## BrCaClH4O2 [Imm2, no. 44]
PBEsol results
harmonic mean of the directional hole effective masses: 1.704 m0

## BrHIY [R3m, no. 160]
r2SCAN+D3(BJ) results
harmonic mean of the directional hole effective masses: 0.970 m0